Simulation summary

- Co<sub>2</sub>Cr (Pnma): TM (remark: doubtful: it includes the strain energy of another functional's geometry) formation energy 0.06 eV/atom
- Cs2WOBr5 (I4mm): r²SCAN+rVV10 (remark: doubtful: it includes the strain energy of another functional's geometry) formation energy -1.68 eV/atom